DFT results

We ran WC on Mo1 Ta1 W2 [P4mm] and found that its electronic DOS in a window of about ±0.2 eV centered on the Fermi energy is 0.413 states/eV per atom and its average electron speed at the Fermi level is 7.422 10⁵ m/s.
We ran WC on the (100) surface of LaPd4Sn2 [P42/mnm] (12.0 Å film) and found that its electronic DOS in a window of about ±0.2 eV centered on the Fermi energy is 0.530 states/eV per atom.
When the (10-10) surface of Y6GaSn2 [P-62m] (21.3 Å film) is calculated with BEEF-vdW, the electronic DOS in a window of about ±0.2 eV centered on the Fermi energy is 1.546 states/eV per atom.
When the (100) surface of Ba1 Cu1 Sn1 [P4/nmm] (7.0 Å film) is calculated with LDA (remark: doubtful), the electronic DOS in a window of about ±0.2 eV centered on the Fermi energy is 0.946 states/eV per atom.
When the (001) surface of Pt1 V2 [Fmmm] (11.7 Å film) is calculated with HSE06, the electronic DOS in a window of about ±0.2 eV centered on the Fermi energy is 0.933 states/eV per atom.
When the (11-20) surface of LaYSeS [R3m] (16.1 Å film) is calculated with mBEEF, the electronic DOS in a window of about ±0.2 eV centered on the Fermi energy is 0.602 states/eV per atom.
We ran HSE06 on the (110) surface of Ba2MgAu [P4/mmm] (5.7 Å film) and found that its electronic DOS in a window of about ±0.2 eV centered on the Fermi energy is 0.896 states/eV per atom.
We ran r2SCAN on the (11-20) surface of Bi1 Ir2 O6 [P-31m] (10.6 Å film) (remark: not the ground state) and found that its electronic DOS in a window of about ±0.2 eV centered on the Fermi energy is 0.369 states/eV per atom, its spin polarisation in the vicinity of the Fermi level is -18.66 % and its largest local magnetic moment (spin contribution) is 0.446 μ_B.
When the (11-20) surface of F6 In1 Zn1 [R-3] (10.5 Å film) is calculated with PBEsol, the electronic DOS in a window of about ±0.2 eV centered on the Fermi energy is 1.054 states/eV per atom.
We ran r2SCAN on the (110) surface of Fe2 Mn1 Ni1 [P4mm] (5.2 Å film) and found that its electronic DOS in a window of about ±0.2 eV centered on the Fermi energy is 0.761 states/eV per atom, its spin polarisation in the vicinity of the Fermi level is -58.67 % and its largest local magnetic moment (spin contribution) is 3.955 μ_B.
We ran HSE06 on Ca1 La4 N4 [I4/m] and found that its electronic DOS in a window of about ±0.2 eV centered on the Fermi energy is 0.423 states/eV per atom.
We ran optB86b-vdW on Co3 Si1 [I4/mmm] and found that its electronic DOS in a window of about ±0.2 eV centered on the Fermi energy is 1.288 states/eV per atom, its average electron speed at the Fermi level is 1.968 10⁵ m/s, its spin polarisation in the vicinity of the Fermi level is -23.58 % and its largest local magnetic moment (spin contribution) is 1.155 μ_B.
We ran r2SCAN on C2 P1 Si1 Zr4 [P-6m2] and found that its electronic DOS in a window of about ±0.2 eV centered on the Fermi energy is 0.315 states/eV per atom.
When the (100) surface of LaTiGe [P4/nmm] (8.2 Å film) is calculated with HSE06, the electronic DOS in a window of about ±0.2 eV centered on the Fermi energy is 0.294 states/eV per atom, the spin polarisation in the vicinity of the Fermi level is -4.34 % and the largest local magnetic moment (spin contribution) is 0.946 μ_B.
When the (100) surface of Ru1 Zn3 [I4/mmm] (5.6 Å film) is calculated with r2SCAN, the electronic DOS in a window of about ±0.2 eV centered on the Fermi energy is 0.778 states/eV per atom.
We ran r2SCAN on the (100) surface of N1 Nb1 Zr1 [P4/nmm] (6.6 Å film) and found that its electronic DOS in a window of about ±0.2 eV centered on the Fermi energy is 0.681 states/eV per atom.
We ran HSE06 on the (100) surface of Ca2 Pd2 Sr1 [P4/mbm] (7.9 Å film) (remark: doubtful) and found that its electronic DOS in a window of about ±0.2 eV centered on the Fermi energy is 0.330 states/eV per atom.
We ran PBEsol on the (10-10) surface of Ti3W3Al2 [R32] (10.2 Å film) and found that its electronic DOS in a window of about ±0.2 eV centered on the Fermi energy is 1.018 states/eV per atom.
When the (110) surface of Zr3Fe2Cu [P4/mmm] (4.4 Å film) is calculated with HSE06 (remark: doubtful), the electronic DOS in a window of about ±0.2 eV centered on the Fermi energy is 0.626 states/eV per atom.
When Cr1 Pt5 [P4/mmm] is calculated with MGGAC, the electronic DOS in a window of about ±0.2 eV centered on the Fermi energy is 1.189 states/eV per atom, the spin polarisation in the vicinity of the Fermi level is 14.82 % and the largest local magnetic moment (spin contribution) is 3.077 μ_B.
We ran PBEsol on the (110) surface of Pt1 Ta1 [P4/mmm] (13.8 Å film) and found that its electronic DOS in a window of about ±0.2 eV centered on the Fermi energy is 0.784 states/eV per atom.
We ran r2SCAN on the (100) surface of Mn1 Sb2 Sr1 [P4/nmm] (8.7 Å film) (remark: not the ground state) and found that its electronic DOS in a window of about ±0.2 eV centered on the Fermi energy is 0.439 states/eV per atom, its spin polarisation in the vicinity of the Fermi level is 41.19 % and its largest local magnetic moment (spin contribution) is 3.537 μ_B.
When the (10-10) surface of Mo3 Ta4 W2 [P-3m1] (3.9 Å film) is calculated with r2SCAN, the electronic DOS in a window of about ±0.2 eV centered on the Fermi energy is 1.082 states/eV per atom.
When the (100) surface of Ca1 Ni1 P2 Pd1 [I-4m2] (6.0 Å film) is calculated with MS-B86bl, the electronic DOS in a window of about ±0.2 eV centered on the Fermi energy is 0.412 states/eV per atom.
When the (010) surface of Fe4 Ga1 Zn1 [C2/m] (8.1 Å film) is calculated with r2SCAN, the electronic DOS in a window of about ±0.2 eV centered on the Fermi energy is 0.480 states/eV per atom, the spin polarisation in the vicinity of the Fermi level is -34.92 % and the largest local magnetic moment (spin contribution) is 2.945 μ_B.
We ran PBEsol on the (100) surface of PdAg8 [I4/mmm] (8.6 Å film) and found that its electronic DOS in a window of about ±0.2 eV centered on the Fermi energy is 0.335 states/eV per atom.
We ran r2SCAN on the (100) surface of Rh1 Sr1 Zn1 [P4/nmm] (4.5 Å film) (remark: doubtful) and found that its electronic DOS in a window of about ±0.2 eV centered on the Fermi energy is 0.586 states/eV per atom.
When the (11-20) surface of Co1 Pd1 Pt2 [R-3m] (5.4 Å film) is calculated with HSE06, the electronic DOS in a window of about ±0.2 eV centered on the Fermi energy is 0.306 states/eV per atom, the spin polarisation in the vicinity of the Fermi level is -37.57 % and the largest local magnetic moment (spin contribution) is 2.477 μ_B.
When Ba2Ga3Si [P-6m2] is calculated with r2SCAN, the electronic DOS in a window of about ±0.2 eV centered on the Fermi energy is 0.527 states/eV per atom.
We ran r2SCAN+rVV10 on the (100) surface of Co2 Ir3 Ru2 [C2/m] (8.7 Å film) and found that its electronic DOS in a window of about ±0.2 eV centered on the Fermi energy is 1.115 states/eV per atom, its spin polarisation in the vicinity of the Fermi level is -17.61 % and its largest local magnetic moment (spin contribution) is 2.048 μ_B.
We ran r2SCAN on the (11-20) surface of potassium hexafluoroplatinate(V) (KPtF$_6$) [R-3] (7.4 Å film) and found that its electronic DOS in a window of about ±0.2 eV centered on the Fermi energy is 1.502 states/eV per atom.
We ran HSE06 on the (001) surface of Bi2 Mg1 [C2/m] (8.6 Å film) (remark: doubtful) and found that its electronic DOS in a window of about ±0.2 eV centered on the Fermi energy is 0.390 states/eV per atom.